formula, space group, system, method, remark, result
dissociation of star-shaped C4* into CCC* and C* on Mo(110), -, star-C4: three bare carbon atoms around a fourth, RPBE//rev-vdW-DF2, -, activation energy from the adsorbed reactant 0.30 eV
Ni₂Si, "Pnma, #62", "H trapped at a vacancy of Ni, lowest-energy Ni site, H coordinated by 2 Ni and 1 Si", r²SCAN, not checked against measurements; includes the vacancy's move to another kind of site, interstitial H–vacancy binding energy without zero-point correction (positive = attractive) 0.38 eV; interstitial H–vacancy binding energy including zero-point energy (positive = attractive) 0.35 eV
gas-phase dissociative ionization e⁻ + PHMe2 → PMe2⁺ + H + 2 e⁻, -, -, r²SCAN-D4//ωB97X-D3(BJ), not checked against measurements, thermochemical reaction threshold ΔE(0 K) 11.26 eV
Ga₂O₃ (amorphous), -, "O atom (bonded to 2 Ga; 2.76 Å from the defect) at an O vacancy holding two H (charge 0; as two H on metals; the missing O was bonded to 4 Ga; nearest metals Ga at 1.8 Å, Ga at 2.1 Å, Ga at 2.2 Å, Ga at 2.3 Å and Ga at 3.2 Å)", LAK on r²SCAN geometries, such values missed their lab check; a learned potential made the glass, ¹⁷O quadrupole coupling C_Q (eQV_zz/h) -5.52 MHz